Calculated properties

formula & case & method & remark & binding energy (positive if bound) relative to a free O atom (charge -1 before and after) [eV] & binding energy (positive if bound) relative to a free O atom (Fermi level at the VBM of Si0.75Ge0.25) [eV] & binding energy (positive if bound) relative to a free O atom (Fermi level at mid-gap of Si0.75Ge0.25) [eV] & binding energy (positive if bound) relative to a free O atom (Fermi level at the CBM of Si0.75Ge0.25) [eV] \\
\hline
Si dangling bond (backed by three O) with added O near the interface of SiO2 on Si0.75Ge0.25(001) strained to Si & 3.6 Å into the amorphous SiO2 from interface 2 & DFT-HSE06 & one site in one model; the site was built around H, so may be tight; a lower structure may be missing; the passivant also bonds to other atoms; not checked against measurements & 7.09 & 5.49 & 5.95 & 6.41 \\